We ran PBEsol+DMFT on AgLiMnAsTe4 [I-4] and found that its largest local d moment surviving at long times in the paramagnet is 4.606 Bohr magnetons and its largest equal-time local magnetic moment of any d shell is 4.654 Bohr magnetons.
When Te-site P (site 1 of 3) in TiPt2Se3Te3 [P3m1] (1 in 12) is calculated with r2SCAN+D3(BJ), the near-Fermi-level density of states (DOS, window half-width ≈ 0.4 eV) is 0.403 states/eV per atom, the spin polarization near the Fermi level is 33.89 %, the net spin magnetic moment per cell is 1.429 Bohr magnetons and the maximum local spin moment is 0.423 Bohr magnetons.
When an isolated sheet of Hf2ZrSnS8 [C2/m] (1 layer) is calculated with r2SCAN+D3(BJ)-ATM+SOC, the E_form is -1.47 eV per atom.
When the (11-20) surface plane of NbInS2 [P-6m2] (9.8 Å film) is calculated with DFT-PBEsol (remark: doubtful), the near-Fermi-level density of states (DOS, window half-width ≈ 0.2 eV) is 0.323 states/eV per atom.
When the (100) surface plane of Ni2HfGe2 [I4/mmm] (5.7 Å film) is calculated with DFT-r2SCAN, the γ_surf is 1.94 J/m^2.
When the (10-11) surface of RaAs2O6 [P-31m] (3.5 Å film) is calculated with DFT-HSE06, the electron affinity is 2.35 eV.
We ran DFT-PBEsol on Si-site Sb in YSiO [R-3m] (1 in 14) and found that its theoretical maximum bandgap in the neighbourhood of the Fermi energy is 0.568 eV and its theoretical energy separation between the highest filled and lowest empty states is 0.000 eV.
When BaAgP [P6_3/mmc] is calculated with DFT-PBEsol, the theoretical band gap Eg is 0.00 eV.
We ran vdW-DF-cx on Ga-site Sn (12-fold site) in IrGa2 [P-62m] (1 in 18) and found that its near-Fermi-level density of states (DOS, window half-width ≈ 0.4 eV) is 0.307 states/eV per atom.
We ran DFT-PBEsol on a neutral Se interstitial in Cd7S5Se2 [I-4m2] (28-atom cell, from the pure elements) and found that its defect formation enthalpy ΔHf is 1.63 eV.
We ran PET-OMat-S (machine-learned potential) on FeIr2Rh [I-4m2] and found that its cell volume per atom is 13.4 Å³ per atom.
When the (100) surface of CaLa2Ni2 [Cmmm] (6.2 Å film) is calculated with N12, the γ_surf is 0.94 J/m^2.
We ran HISS on a neutral In monovacancy (site 1 of 7) in In7P2As4Sb [R3m] (42-atom cell) (remark: doubtful: the moment doesn't fit the electron count, so bands are partly filled on this k-mesh) and found that its theoretical energy separation between the highest filled and lowest empty states is 0.000 eV, its net spin magnetic moment per cell is 2 Bohr magnetons and its maximum local spin moment is 0.520 Bohr magnetons.
We ran DFT-r2SCAN on the (11-20) surface plane of HgSnSe [P3m1] (8.3 Å film) and found that its IP is 4.92 eV.
We ran SOGGA on La-site Ce in LaPdGa5 [P4/mmm] (1 in 4) (remark: doubtful: it includes the strain energy of another functional's geometry) and found that its energy of substitution is -0.09 eV.
We ran r2SCAN+SOC on the (10-11) surface plane of RhPt [R-3m] (7.0 Å film) (remark: doubtful: it includes the strain energy of another functional's geometry) and found that its γ_surf is 2.15 J/m^2.
We ran rVV10 on CaNb6Sn6 [P6/mmm] and found that its near-Fermi-level density of states (DOS, window half-width ≈ 0.4 eV) is 0.529 states/eV per atom.
When Sn-site Al (site 4 of 4) in Sn4GeS4Se6 [P1] (1 in 8) is calculated with r2SCAN+D3(BJ), the unit-cell edge length a is 3.651 angstrom, the b-axis length is 8.898 angstrom, the unit-cell parameter c is 11.55 angstrom, the average distance from the dopant site to its 6 nearest neighbors is 2.542 angstrom and the change in cell volume per atom is -1.730 %.
We ran DFT-r2SCAN on a neutral Pt antisite on the Cu site (site 1 of 6) in Pt2Cu3 [Pm] (30-atom cell) and found that its near-Fermi-level density of states (DOS, window half-width ≈ 0.4 eV) is 0.580 states/eV per atom.
We ran DFT-HSE06 on the (10-10) surface plane of Ti2CSb [P6_3/mmc] (13.9 Å film) and found that its theoretical band gap Eg is 0.00 eV.
When Ca4Mg [I4/m] is calculated with MVS, the theoretical band gap Eg is 0.00 eV.
We ran r2SCAN+D3(BJ) on Y10Ga3As3 [P-62m] and found that its near-Fermi-level density of states (DOS, window half-width ≈ 0.4 eV) is 0.603 states/eV per atom.
We ran DFT-r2SCAN on the (100) surface plane of KBH4 [P4_2/nmc] (9.3 Å film) and found that its electron affinity is 0.61 eV.
When BaCaRu2O6 [Pmn2_1] is calculated with DFT-PBEsol, the theoretical density is 6.621 g/cm3, the mean distance to the closest neighbouring atom is 2.072 angstrom, the unit-cell edge length a is 7.781 angstrom, the b-axis length is 5.551 angstrom, the unit-cell parameter c is 5.522 angstrom and the mean nearest-neighbour (NN) distance of calcium for a coordination number of 8 is 2.538 angstrom.